formula; symmetry; case; theory; result
MnFeCoGa; I-4m2; superlattice period 3 + 3; PET-OMat-S (machine-learned potential); bulk modulus 148 GPa
Ca2Eu2As2O; I4/mmm; 1 + 1 superlattice; HSE06 hybrid DFT; formation energy -1.9 eV/atom